Calculated properties

With PET-OMAD-S (machine-learned potential), we obtain for Ta₃Hf₂V₃C₈ (space group Pm) (ε_biax = +2% in the (100) plane) a volume of 11 Å³/atom.
Calculations on BiSbTe₃ (space group P2₁/m) (ε_biax = +0.5% in the (001) plane) with PBE+D3(BJ) yield a volume of 33 Å³/atom.
Calculations on Li2TaVO6 (space group R3) with PET-OMat-S+D3(BJ) (machine-learned potential) yield a volume of 10 Å³/atom.
Calculations on L12-ordered Pd₃Co with SevenNet-l3i5 (machine-learned potential) yield a volume of 15 Å³/atom.
With rev-vdW-DF2, we obtain for ScGe₂InTe₅ (space group P3m1) (at p = 4 GPa) a volume of 27 Å³/atom.
With SevenNet-0 (machine-learned potential), we obtain for Zr₂CN (space group R-3m) (ε_biax = +1% in the (0001) plane) a volume of 13 Å³/atom.
With optB88-vdW, we obtain for ordered Ga₀.₂₅Al₀.₇₅P₀.₅As₀.₅ (space group P3m1) a volume of 22 Å³/atom.
With PBE+U, we obtain for TlNiOF₃ (space group P2₁) a volume of 14 Å³/atom.
With GGA-PBE, we obtain for Pb₂NI (space group R-3m) a volume of 27 Å³/atom.
With GGA-PBEsol, we obtain for TiP (space group Fm-3m) a volume of 15 Å³/atom.
With LDA, we obtain for Mg3Cu2O4Cl2 (space group I4/mmm) (at 6 GPa) a volume of 11 Å³/atom.
With GGA-PBEsol, we obtain for ScInAl2O6 (space group R3) (-2% biaxial strain in the (0001) plane) a volume of 10 Å³/atom.